O* on the Os(0001)-supported Rh monolayer with +1.6% applied strain; BEEF-vdW (Quantum ESPRESSO, free layers: 4, k points: 16, layers: 8); adsorption energy of oxygen at a coverage of 1/4 ML: -1.81 eV; work function at 1/4 ML relative to the clean surface: 0.63 eV
Ga for Ge in the film (site 15, with 6 Ti, 1 Ge and 1 Si as neighbours) at a contact of amorphous Ti0.50(Si,Ge)0.50 on Si0.5Ge0.5, wide sample 3; HSE06 (VASP, unrelaxed); segregation energy with respect to a bulk site: -0.37 eV; change in electron barrier height (ΔΦ$_{B}$,n): 0.025 eV
Sb for Si in plane 1 (site 1, with 3 Ge and 1 Si as neighbours) at a contact of amorphous Ti0.50(Si,Ge)0.50 on Si0.5Ge0.5, sample 15; DFT (r2SCAN); volume change on adding the dopant: 9.31 Å^3; energy left over after taking out the dopant atom: 0.00058 eV; residual volume change after dopant removal (absolute value): 0.031 Å^3
P hopping along Si²⁺-O-Si²⁺ at a Si(001)/SiO2 interface, model B (across 8: Si-O-Si 138°); HSE06 (CP2K, on relaxed structures, arrangements: 3); formation energy with the atom's chemical potential taken in crystalline Si: 2.17 eV
Si migration along the O-Si⁴⁺-O path at the Si(001)/SiO$_{2}$ interface under -0.1% strain (model B, around site 1, Si-O-Si angles 123° and 150°); r2SCAN (VASP, on a learned potential's structure); migration energy: 0 eV
S-doped Cu Σ17(223) grain boundary (spacious substitutional site); r2SCAN (our DFT code, on a learned potential's structure); specific grain boundary resistance: 0.52 fΩ m²
S hopping along Si³⁺-O-Si⁴⁺ at a Si(110)/SiO2 interface, model C (across 12: Si-O-Si 136°); PET-MAD (a learned potential); formation energy with the atom's chemical potential taken in crystalline Si: 3.58 eV
Σ17(530) boundary in molybdenum whose interstice 1 is occupied by carbon; r2SCAN (CP2K, on a learned potential's structure, mesh ang: 27, transmission mesh ang: 130); specific grain boundary resistance: 0.754 fΩ m²
O* on the Ir(111)-supported Os monolayer with +8% applied strain; the mean of r2SCAN and BEEF-vdW; adsorption energy of oxygen at a coverage of 1/4 ML: -3.54 eV; differential O chemisorption energy (1/4 → 1/2 ML): -2.55 eV; swap energy of the two topmost layers of the oxygen-covered surface: 0.008 eV atom⁻¹
a (10-15) grain boundary in Ru with S in hole 2; HSE06 (our DFT code, on a learned potential's structure, coarse mesh); segregation energy normalized by the number of defects: -2.22 eV
a-Ti$_{0.50}$Si$_{0.50}$/Si (wide contact sample 6, dopant: As_Si, plane 4, site 6, NN: 4 Si); r2SCAN (VASP, unrelaxed, k points: 3); segregation energy with respect to a bulk site: -0.42 eV; change in electron barrier height (ΔΦ$_{B}$,n): -0.405 eV
Sn_Si in the film at the a-Ti$_{0.50}$Si$_{0.50}$/Si interface (wide sample 4, site 22, coordination: 8 Ti, 2 Si); HSE06 (VASP, unrelaxed); segregation energy with respect to a bulk site: 0.36 eV; change in electron barrier height (ΔΦ$_{B}$,n): 0.000 eV
O adlayer formed by exposing a monolayer of Pt on Ir(111) to 30 langmuir of O$_{2}$ at 200 K; the mean of r2SCAN and BEEF-vdW; E$_{ad}$ of the most recently adsorbed O atoms: -0.64 eV; average adsorption energy per O atom: -0.57 eV
germanium diffusion via the Si¹⁺-O-C pathway with C on the Si²⁺ site in Si(110)/SiO$_{2}$ interface model A (across path 10, ∠Si-O-Si = 139°) at a strain of +4.2%; hybrid DFT (HSE06); ΔE of the hop: -1.21 eV; migration energy: 1.81 eV
Si⁰ → Si³⁺ → O diffusion pathway of Ga at the rough Si(001)–SiO$_{2}$ boundary (entry 2, Si–Si = 2.27 Å, Si–O–Si = 124°, charge state +1); HSE06 (VASP, on relaxed structures, force limit: 0.02, mesh: 3, test path: True); migration energy: 4.09 eV
a (21-30) grain boundary in Ru with O in hole 2; DFT (r2SCAN); grain boundary expansion: 0.423 angstrom; specific grain boundary resistance: 0.779 fΩ m²